crystal	symmetry	system	theory	result
MgCdHg2Te4	R3m, no. 160	-	PET-MAD-S 1.6+D3(BJ) (machine-learned potential)	volume 34.3 Å³ per atom
Sn2GeTeSe3	P1	P1 order with 42% unlike pairs	r²SCAN	density 5.763 g/cm³; mean distance to the nearest neighbour 2.726 Å; lattice constant a 7.913 Å; lattice constant b 7.972 Å; lattice constant c 8.016 Å